First-principles data

1. TiPtTe4 [P2/m], at 6 GPa: r2SCAN+D3(BJ) first-shell Ti bond distance (max.) 2.735 Å, volume strain ε_V -10.56 %
2. hexagonal GaPtMg [P6̄m2]: GGA-PBEsol density of states within about 0.2 eV of the Fermi energy 0.317 states/eV per atom, average Fermi velocity 7.595 10⁵ m/s, relative total energy (I4mm phase taken as zero) -27.27 meV atom⁻¹
3. trigonal Nb₂CoBa₃O₉ [P3̄m1], applied [0001]–[112̄0] shear of +6.75%: GGA-PBEsol ⟨d_NN⟩ 2.125 Å, shortest Nb nearest-neighbour distance 1.920 Å, first-shell Nb bond distance (max.) 2.109 Å
4. YNiIn [P63/mmc]: r²SCAN density 7.061 g/cc, ⟨d_NN⟩ 2.803 Å, lattice parameter a 4.562 Å, c lattice constant 6.848 Å, minimum distance from Ni to any other atom 2.634 Å
5. hexagonal TaMo₂TiS₈ [P6̄m2]: rev-vdW-DF2 density of states within about 0.4 eV of the Fermi energy 0.312 states/eV per atom
6. monoclinic C₈H₁₈N₂Se₄ [C2/m]: SevenNet-l3i5+D3(BJ) (machine-learned potential) (remark: doubtful: it relaxed to a cell whose proportions differ from the given one's by over 8%) cell volume per atom 11.1 Å3/atom
7. RuPb2 [P4/mmm]: GGA-PBEsol elastic tensor component C13 34.01 GPa, elastic tensor component C33 114.3 GPa, elastic tensor component C44 3.56 GPa, Hill-averaged Poisson ratio 0.397
8. Ca2OsBiO6 [R-3]: HSE calculated band gap 1.63 eV
9. rhombohedral RuLaBa₂O₆ [R3̄], +1.6% [11̄00] uniaxial strain, lateral dimensions fixed: SevenNet-l3i5 (machine-learned potential) E(ε) − E(0) 2.024 meV atom⁻¹, uniaxial stress (tension positive) 2.655 GPa
10. CoFe2Ni9 [P4/mmm]: r²SCAN net spin moment 1.21 Bohr magnetons per atom
11. orthorhombic WLa₂O₆ [Pmn2₁], (001) in-plane biaxial strain of -0.75%: GGA-PBEsol (remark: without LO-TO splitting) maximum zone-center phonon frequency (no LO-TO splitting) 880 cm^-1
12. hexagonal BiIn₂Ni₃ [P6/mmm]: rSCAN density of states within about 0.2 eV of the Fermi energy 0.672 states/eV per atom
13. C2Cl4N3P [Cmcm], at 4 GPa: r2SCAN+D3(BJ) calculated smallest direct gap 3.700 eV
14. orthorhombic Mg₂Sn₃Se₂Te₃ [Immm], (001) in-plane biaxial strain of -1.5%: r²SCAN E(ε) − E(0) 4.144 meV atom⁻¹, average in-plane stress (tensile positive) -1.584 GPa
15. SnHg3S4 [P-43m]: r²SCAN cell volume per atom 27.8 Å3/atom
16. monoclinic Al₅Ni₃ [C2/m]: r²SCAN formation energy per atom -0.44 eV per atom